| crystal | case | theory | remark | result |
|---|---|---|---|---|
| WO$_3$ with an amorphous structure | one H2 molecule | transition-state theory on r2SCAN+rVV10 | not checked against measurements; a learned potential made the glass; its cells are open ones, with large voids; may be far too high, as there is hardly a barrier; uncertain by an order of magnitude or more; a real film may be far more permeable; in some cells a lower path may be missing, or the top is approximate, as no saddle converged | log10 of the permeation coefficient in mol/(m·s·Pa) (low-pressure limit, 25 °C, median of 3 cells) -11.2; log10 of the permeation coefficient in mol/(m·s·Pa) (low-pressure limit, 200 °C, median of 3 cells) -11.2; log10 of the permeation coefficient in mol/(m·s·Pa) (low-pressure limit, 400 °C, median of 3 cells) -11.1 |
| GeO$_2$ with an amorphous structure | one NH3 molecule | transition-state theory on r2SCAN+rVV10 | not checked against measurements; a learned potential made the glass; uncertain by an order of magnitude or more; a real film may be far more permeable; in some cells a lower path may be missing, or one of the path's saddles is unconfirmed, so the barrier may be too low | log10 of the permeation coefficient in mol/(m·s·Pa) (low-pressure limit, 200 °C, median of 5 cells) -17.7; log10 of the permeation coefficient in mol/(m·s·Pa) (low-pressure limit, 400 °C, median of 5 cells) -17.0 |
| MgAl$_2$O$_4$ with an amorphous structure | one H2 molecule | transition-state theory on r2SCAN on r2SCAN+rVV10 geometries | not checked against measurements; a learned potential made the glass; uncertain by an order of magnitude or more; a real film may be far more permeable; in some cells a lower path may be missing | log10 of the permeation coefficient in mol/(m·s·Pa) (low-pressure limit, 25 °C, median of 5 cells) -48.7; log10 of the permeation coefficient in mol/(m·s·Pa) (low-pressure limit, 200 °C, median of 5 cells) -35.7; log10 of the permeation coefficient in mol/(m·s·Pa) (low-pressure limit, 400 °C, median of 5 cells) -29.1 |
| normal-density amorphous SiO$_2$ generated by bond switching | one HF molecule, at one cell's bottleneck, in a ring of 8 Si and 8 O atoms, centred 2.02 Å from the nearest atom of the undisturbed glass, closest contact H to O 1.50 Å | transition-state theory on r2SCAN+rVV10 | not checked against measurements; the glass is a bond-switching model; may hold only below about 10^3 Pa; uncertain by an order of magnitude or more; a real film may be far more permeable | base-10 logarithm of the gas permeability of that cell in mol/(m·s·Pa) at 25 °C in the dilute limit -19.7 |
| amorphous La2Si2O7 | one H2 molecule, at one cell's bottleneck, in a ring of 3 La, 2 Si and 5 O atoms, centred 1.97 Å from the nearest atom of the undisturbed glass, closest contact H to O 1.99 Å | transition-state theory on r2SCAN+rVV10 | not checked against measurements; a learned potential made the glass; bonds of the glass change; the barrier is only a lower bound for its path; a lower path may be missing; uncertain by an order of magnitude or more; a real film may be far more permeable | base-10 logarithm of the gas permeability of that cell in mol/(m·s·Pa) at 25 °C in the dilute limit -29.2; base-10 logarithm of the gas permeability of that cell in mol/(m·s·Pa) at 200 °C in the dilute limit -23.4; base-10 logarithm of the gas permeability of that cell in mol/(m·s·Pa) at 400 °C in the dilute limit -20.4; base-10 logarithm of the gas permeability of that cell in mol/(m·s·Pa) at 900 °C in the dilute limit -17.3 |